Simulation summary

According to r2SCAN meta-GGA, tetragonal Co39 Ni40 [#87] has a density of 9.11 g/cm³, an energy above competing phases of 33 meV/atom, a cohesive energy of 4.68 eV/atom and a states at Fermi level of 0.68 per eV per atom.
At the r2SCAN meta-GGA level, a (011)-oriented surface of monoclinic Ba1 O6 P1 V1 [#14] shows a surface energy of 0.6 J/m².